RbK3C4O4 (Amm2, No. 38) by DFT-PBEsol (remark: doubtful: the cell and its end members may not have kept one structure) => enthalpy of mixing ΔH_mix from the I4/mmm end members KCO and RbCO 4.967 meV/atom
Rb3KC4O4 (Amm2, No. 38) by WC (remark: doubtful: it includes the strain energy of another functional's geometry) => enthalpy of mixing ΔH_mix from the I4/mmm end members KCO and RbCO 4.258 meV/atom